Q: What does HSE06 give for the vacancy-Nb pair (Va(O)–Nb(Hf)) in monoclinic hafnium oxide (space group P2_1/c, monoclinic) (charge +2, spin 1/2, on the O site with 3 Hf at a mean 2.08 Å, about C1 symmetry, nucleus: O with 1 Nb at 2.02 Å and 3 Hf at 2.17 to 2.30 Å, 2.02 Å from the atom with the most spin)?
A: The isotropic part of the ¹⁷O hyperfine tensor is -8.41 MHz, the uniaxial hyperfine constant b of the oxygen-17 nucleus (A∥ = a + 2b) is -3.52 MHz, the oxygen-17 quadrupole coupling constant (QCC) is 1.51 MHz, the EFG asymmetry (Vxx − Vyy)/Vzz is 0.88, the local spin population from Voronoi analysis is 0.024 electrons and the s-orbital spin population in the atom's PAW sphere is 0.001 electrons.